Computed values

crystal & symmetry & case & theory & remark & substitution energy [eV] \\
\hline
α-Sb2Te3 & - & substitutional Y impurity at the Sb site, on 1 of 14 sublattice sites & r2SCAN+D3(BJ) & - & -3.70 \\
AsS2Sc4 & P21/m, monoclinic & substitutional Ge impurity at the As site, on 1 of 4 sublattice sites & vdW-DF3-opt2 & doubtful: it includes the strain energy of another functional's geometry & 0.78 \\
Hf3NZn3 & Fd-3m, cubic & substitutional Y impurity at the Hf site, on 1 of 12 sublattice sites & r²SCAN & - & 0.34 \\
SnTi3 & Pm-3m, cubic & substitutional K impurity at the Ti site, on 1 of 24 sublattice sites & r²SCAN & - & 3.67 \\
Al9InSb10 & P1, triclinic & substitutional Ti impurity at the Al site (site 9 of 9), on 1 of 18 sublattice sites & r²SCAN & - & 0.90 \\
CoFe4Ga2 & R-3m, rhombohedral & substitutional Os impurity at the Fe site (next to 3 Co, 7 Fe and 4 Ga), on 1 of 16 sublattice sites & HSE & doubtful: it includes the strain energy of another functional's geometry & 0.08 \\
Cd2Zn2SSe3 & Amm2 & P substituting for Se (site 2 of 2), 1 in 12 & DFT-LDA & doubtful: it includes the strain energy of another functional's geometry & 1.91 \\
Ge15Si & Fmm2, orthorhombic & substitutional Al impurity at the Ge site (site 4 of 5), on 1 of 30 sublattice sites & SOGGA & doubtful: it includes the strain energy of another functional's geometry & 0.47 \\